Computed values

ωB97M-V//ωB97X-D3(BJ) predicts that gaseous InCl(NEtMe) (name: chloro(ethylmethylamido)indium) has a In 5s share of the orbital emptied by vertical ionization of 45 %, a Cl 3p share of the orbital emptied by vertical ionization of 26 %, a In 5p share of the orbital emptied by vertical ionization of 13 %, a N 2p share of the orbital emptied by vertical ionization of 8 % and a root-mean-square radius of the orbital emptied by vertical ionization of 2.2 Å.

ωB97M-V//ωB97X-D3(BJ) gives gaseous InMe(OH) (name: hydroxo(methyl)indium) a In 5s share of the orbital emptied by vertical ionization of 34 %, a In 5p share of the orbital emptied by vertical ionization of 26 %, a C 2p share of the orbital emptied by vertical ionization of 18 %, a O 2p share of the orbital emptied by vertical ionization of 11 %, a share of the orbital emptied by vertical ionization that lies outside the free atoms' occupied shells of 7 % and a root-mean-square radius of the orbital emptied by vertical ionization of 2.0 Å.

ωB97M-V//ωB97X-D3(BJ) gives gaseous In(OAc)2 (name: bis(acetato)indium) a In 5s share of the orbital emptied by vertical ionization of 43 %, a In 5p share of the orbital emptied by vertical ionization of 24 %, a O 2p share of the orbital emptied by vertical ionization of 23 %, a share of the orbital emptied by vertical ionization that lies outside the free atoms' occupied shells of 6 % and a root-mean-square radius of the orbital emptied by vertical ionization of 1.9 Å.

ωB97M-V//ωB97X-D3(BJ) gives gaseous InCl2 (name: indium dichloride) a In 5s share of the orbital emptied by vertical ionization of 43 %, a Cl 3p share of the orbital emptied by vertical ionization of 36 %, a In 5p share of the orbital emptied by vertical ionization of 16 %, a share of the orbital emptied by vertical ionization that lies outside the free atoms' occupied shells of 5 % and a root-mean-square radius of the orbital emptied by vertical ionization of 2.0 Å.

ωB97M-V//ωB97X-D3(BJ) predicts that gaseous InMe(OSiMe3) (name: methyl(trimethylsiloxo)indium) has a In 5s share of the orbital emptied by vertical ionization of 33 %, a In 5p share of the orbital emptied by vertical ionization of 25 %, a C 2p share of the orbital emptied by vertical ionization of 19 %, a O 2p share of the orbital emptied by vertical ionization of 11 %, a share of the orbital emptied by vertical ionization that lies outside the free atoms' occupied shells of 7 % and a root-mean-square radius of the orbital emptied by vertical ionization of 2.0 Å.